Calculated properties

Task: estimate the PBEsol result for rhombohedral sodium tin arsenide (NaSnAs) [R3m].
Answer: electron effective mass m* 0.26 m0

Task: estimate the PBEsol result for tetragonal cesium rubidium calcium phosphide (CsRbCa2P2) [P4mm].
Answer: electron effective mass m* 0.27 m0